Calculated properties

We ran a mean-field microkinetic model on RPBE//rev-vdW-DF2 (worse than guessing on published processes) on thermal ALD of CoSi2 on Co/Si-terminated CoSi2(110) from Co(tmeda)Cl2, then SiH3CH3 (doses: 10 Pa for 2 s then 100 Pa for 10 s, with 5 s purges, tmeda: tetramethylethylenediamine) (remark: this model missed its lab check; growth from the precursor alone may be false; the model has no sink for the precursor's carbon, so any that stays limits growth; some by-products' volatility is assumed; no growth of CoSi2, with solid C favoured; that may be false, as this functional puts deposition too far uphill) and found that its net Co growth per cycle (200 °C) is 0.00 atoms/nm², its net Si growth per cycle (200 °C) is 0.00 atoms/nm², its net Co growth per cycle (300 °C) is 0.00 atoms/nm², its net Si growth per cycle (300 °C) is 0.00 atoms/nm², its net Co growth per cycle (400 °C) is 0.00 atoms/nm² and its net Si growth per cycle (400 °C) is 0.00 atoms/nm².